Computed values

formula & space group & case & method & remark & result & experiment \\
\hline
MnNbVO$_{6}$ (manganese niobium vanadium oxide) & P1, no. 1 & in the unit cell of CuNbVO$_{6}$ & PBEsol+DMFT & - & largest lasting magnetic moment of any d shell in the paramagnetic regime 4.663 μ_B; largest unscreened (instantaneous) d-shell local moment 4.700 μ_B & - \\
ZrPd2Zn & I4/mmm & - & AM05 & - & calculated band gap 0.0 eV & - \\
Sc6O & P-31m & -4.5% uniaxial strain along [0001], other dimensions held & HSE06 & - & calculated band gap 0.0 eV & - \\
thortveitite-type YDS & - & - & RS-DDH & - & calculated band gap 7.8 eV & - \\
TiZrSe$_{2}$Te$_{2}$ & P3m1, no. 156 & - & r2SCAN+D3(BJ) & - & cell volume per atom 26 Å3/atom & - \\
C$_{4}$N$_{6}$ & Cmce, no. 64 & pressurized to 4 GPa & r2SCAN+D3(BJ) & - & calculated band gap 1.4 eV & - \\
TaAsP & P$\bar{1}$, no. 2 & - & PET-MAD-S 1.6 (machine-learned potential) & - & cell volume per atom 17 Å3/atom & - \\
Ga$_{5}$InSb$_{4}$As$_{2}$ & P1, no. 1 & - & PET-OMat-S (machine-learned potential) & - & arithmetic mean of the Voigt and Reuss shear moduli 27.78 GPa; Hill Young's modulus E$_{H}$ 69.44 GPa; VRH Poisson's ratio 0.250; H$_{V}$ (empirical estimate) 4.194 GPa; longitudinal sound velocity v$_{l}$ (polycrystalline) 3.971 km s⁻¹; transverse acoustic velocity v$_{T}$ in polycrystalline form 2.293 km s⁻¹ & - \\
Ni$_{4}$Ca$_{2}$B$_{4}$ON & Cmmm, no. 65 & - & LDA & - & N(E) within ~0.4 eV of E$_{F}$ 0.395 states/eV per atom & - \\
BaPtInSn2 & Imm2 & -1.6% biaxial strain in the (001) plane & HSE06 & - & calculated band gap 0.0 eV & - \\
Zr$_{4}$SeS & C2/m, no. 12 & - & optB88-vdW & doubtful: it includes the strain energy of another functional's geometry & enthalpy of mixing ΔH$_{mix}$ from the P63/mmc end members Zr$_{2}$S and Zr$_{2}$Se 11.63 meV/atom & - \\
TaNiSi & F-43m & +2% biaxial strain in the (001) plane & r2SCAN & - & electrical resistivity at 300 K 70 μΩ cm & - \\
ScRu$_{2}$P$_{2}$ (scandium ruthenium phosphide) & I4/mmm, no. 139 & - & PBEsol & - & second-order elastic constant C$_{33}$ 343.9 GPa; second-order elastic constant C$_{44}$ 71.10 GPa; ħω_p (directional average) 4.414 eV; ω$_{p}$ (basal plane) 3.934 eV; Drude plasma energy ħω_p along the c axis 5.245 eV; direction-averaged ρλ 14.86 10⁻¹⁶ Ω m² & - \\
Ga4AlP4As & Imm2 & -0.8% biaxial strain in the (010) plane & GFN1-xTB (tight binding) & - & cell volume per atom 22 Å3/atom & - \\
Mg5Se2Te3 & I-4m2 & - & HSE06 & - & bulk elastic modulus 41 GPa & - \\
BaRh & P63/mmc & - & HSE06 & - & cell volume per atom 30 Å3/atom & - \\
GaBAs$_{2}$ & P3m1, no. 156 & biaxial ε$_{∥}$ = +2.4%, (0001) plane & r2SCAN & - & ε$_{⊥}$ (normal to the (0001) plane) -0.561 % & - \\
VNbO$_{5}$ (vanadium niobium oxide) & P4/nmm, no. 129 & - & HSE06+D3 & without LO-TO splitting & maximum zone-center phonon frequency (no LO-TO splitting) 1073 cm^-1 & - \\
rhombohedral lanthanum orthoferrite & - & biaxial ε$_{∥}$ = +1.2%, (0001) plane & r2SCAN+rVV10 & - & N(E) within ~0.2 eV of E$_{F}$ 0.164 states/eV per atom; spin polarization around the Fermi energy -16.37 %; largest local spin magnetic moment μ$_{spin}$ 4.050 μ_B; E$_{strained}$ − E$_{unstrained}$ 3.386 meV/atom; average in-plane normal stress (+ tensile, − compressive) 4.057 GPa & unstrained LaFeO3 (Pnma): ordered moment = 4.6 μB (for Fe) \\
VCr$_{2}$ intermetallic & Fd$\bar{3}$m, no. 227 & - & LDA & - & min. optical phonon freq. at Γ (imag. as negative) 207.3 cm^-1 & - \\
Cd$_{7}$Se$_{6}$Te & R3m, no. 160 & - & Stillinger-Weber (force field) & - & min. optical phonon freq. at Γ (imag. as negative) 27.89 cm^-1 & - \\
ZrPd$_{2}$Sn intermetallic & P6$_{3}$/mmc, no. 194 & - & PET-OMAD-S (machine-learned potential) & - & arithmetic mean of the Voigt and Reuss shear moduli 51.50 GPa; Hill Young's modulus E$_{H}$ 138.2 GPa; second-order elastic constant C$_{11}$ 223.4 GPa; second-order elastic constant C$_{12}$ 127.2 GPa; second-order elastic constant C$_{13}$ 96.67 GPa; second-order elastic constant C$_{33}$ 222.0 GPa & - \\
BaHfN$_{2}$ (barium hafnium nitride) & I$\bar{4}$2d, no. 122 & - & r2SCAN & - & static relative permittivity 16 & - \\
rock-salt aluminium nitride & - & - & PBEsol & - & static relative permittivity 18 & AlN (wurtzite, P63mc): static permittivity = 8.5 (300 K) \\